Simulation summary

| compound | symmetry | method | remark | bulk modulus [GPa] |
|---|---|---|---|---|
| BiGaCl₆ | R-3, no. 148 | PBEsol | - | 27 |
| Ag₅Mn₂Sb | I4mm, no. 107 | SevenNet-0 (machine-learned potential) | doubtful: it relaxed to a cell whose proportions differ from the given one's by over 8% | 74 |
| BaZn₂O₃ | Immm, no. 71 | rigid-ion Morse (force field) | doubtful: it relaxed to a cell whose proportions differ from the given one's by over 8% | 122 |
| MnAlPb | P4/nmm, no. 129 | PET-OMat-S (machine-learned potential) | - | 44 |